Calculated properties

We ran HSE06//r²SCAN+rVV10 on the removal of one surface atom as NH3(g) on GaN(0001) with 3.8 × 10¹⁴ HCl/cm² adsorbed on an initial termination of 75% Ga–OH and 25% Ga–H₂O (1.05 nm² cell) (remark: not checked against measurements; a rebuilt layer, which a real surface needn't reach; an upper bound; the polar slab has an unscreened field; the starting surface has a lower form) and found that its removal energy (at the easiest site found, with any ligands taken from the surface) is 1.15 eV.